Calculated properties

formula; space group; case; method; remark; static dielectric constant κ
Cs2I4Se; I4/mmm; -; r²SCAN+D3(BJ); -; 7
BaHfO8P2; C2/m; -0.75% strain applied along the [001] axis; r²SCAN; -; 12
H6Mg2Sr; P4/mmm; -; N12; -; 9
BaLi2Se2SnTe2; Fmm2; -; PBEsol; doubtful; 12